{"formula": "orthorhombic Al13 Mg3", "sg": "Amm2", "xc": "HSE", "remark": "doubtful: the k-mesh, or the interpolation on it, may be too coarse", "density of states within about 0.4 eV of the Fermi level [states/eV per atom]": 0.287}